| Compound | Symmetry | Case | Functional | Result |
|---|---|---|---|---|
| cubic double perovskite barium yttrium niobate | - | +2% biaxial strain in the (111) plane, other dimensions held | PBEsol | mean distance to the closest neighbouring atom 2.222 angstrom; minimum distance from Ba to its nearest neighbors 2.963 angstrom; maximum distance from Ba to its first-shell neighbors 3.034 angstrom |
| copper scandium fluoride CuScF4 | R-3m | on the lattice of CuGaF4 | PBE | mean distance to the closest neighbouring atom 2.116 angstrom; average nearest-neighbor distance at the 8-coordinate Sc site 2.135 angstrom |
| β-Zr2N2S | - | +2.25% shear strain between [1-100] and [11-20] | LDA | mean distance to the closest neighbouring atom 2.232 angstrom; minimum distance from N to its nearest neighbors 2.101 angstrom; maximum distance from N to its first-shell neighbors 2.161 angstrom |
| MoZrSe2Te2 | Pm | on the lattice of TiMoSe2Te2 | PBE+D3(BJ) | mean distance to the closest neighbouring atom 2.638 angstrom; average nearest-neighbor distance at the 6-coordinate Zr site 2.752 angstrom |
| Y3GeN3O2 | Fmm2 | +1.5% biaxial strain in the (001) plane, other dimensions held | r²SCAN | mean distance to the closest neighbouring atom 2.061 angstrom; minimum distance from Y to its nearest neighbors 2.234 angstrom; maximum distance from Y to its first-shell neighbors 2.816 angstrom |
| Ta2NiSe5 | - | sheet, +4.5% biaxial strain in its plane | PBE | mean distance to the closest neighbouring atom 2.495 angstrom; out-of-plane distance between the outermost atoms 4.030 angstrom; minimum distance from Ta to its nearest neighbors 2.579 angstrom; maximum distance from Ta to its first-shell neighbors 2.893 angstrom |
| niobium nickel silicide NbNiSi2 | I-4m2 | on the lattice of NbNiAl2 | PBE | mean distance to the closest neighbouring atom 2.690 angstrom; average nearest-neighbor distance at the 12-coordinate Si site 2.761 angstrom |
| Y-Pb compound YPb3 | Pm-3m | on the lattice of CaPb3 | PBEsol | mean distance to the closest neighbouring atom 3.441 angstrom; average nearest-neighbor distance at the 12-coordinate Y site 3.441 angstrom |
| barium calcium tin oxide BaCaSn2O6 | Amm2 | on the lattice of BaCaTi2O6 | r²SCAN | mean distance to the closest neighbouring atom 2.094 angstrom; average nearest-neighbor distance at the 6-coordinate Sn site 1.973 angstrom |
| barium zirconium titanium oxide Ba2ZrTiO6 | Fm-3m | +1% uniaxial strain along [001], other dimensions held | PBEsol | mean distance to the closest neighbouring atom 2.179 angstrom; minimum distance from Ti to its nearest neighbors 1.982 angstrom; maximum distance from Ti to its first-shell neighbors 2.007 angstrom |
| AlFeP2S6 | - | sheet, +1.2% uniaxial strain along a shortest lattice vector | PBEsol | mean distance to the closest neighbouring atom 2.144 angstrom; out-of-plane distance between the outermost atoms 3.008 angstrom; minimum distance from Fe to its nearest neighbors 2.449 angstrom; maximum distance from Fe to its first-shell neighbors 2.470 angstrom; in-plane transverse strain -0.372 % |
| Cd3SiS | P3m1 | on the lattice of Ca3SiS | r²SCAN | mean distance to the closest neighbouring atom 2.645 angstrom; average nearest-neighbor distance at the 10-coordinate Cd site 3.431 angstrom |
| diantimony trisulfide (Sb2S3) | - | nanosheet, +2.25% biaxial strain in its plane | PBEsol | mean distance to the closest neighbouring atom 2.502 angstrom; out-of-plane distance between the outermost atoms 4.752 angstrom; minimum distance from Sb to its nearest neighbors 2.423 angstrom; maximum distance from Sb to its first-shell neighbors 2.904 angstrom |
| HfNbO4 | P-4m2 | +2% biaxial strain in the (001) plane, other dimensions held | PBE | mean distance to the closest neighbouring atom 2.069 angstrom; minimum distance from O to its nearest neighbors 2.061 angstrom; maximum distance from O to its first-shell neighbors 2.078 angstrom |
| TiHf2SiO8 | I-4m2 | +3.6% shear strain between [110] and [001] | PBEsol | mean distance to the closest neighbouring atom 1.777 angstrom; minimum distance from Hf to its nearest neighbors 2.062 angstrom; maximum distance from Hf to its first-shell neighbors 2.353 angstrom |
| ordered In0.25Al0.75As | Amm2 | on the lattice of GaAl3As4 | PBEsol | mean distance to the closest neighbouring atom 2.434 angstrom; average nearest-neighbor distance at the 4-coordinate In site 2.550 angstrom |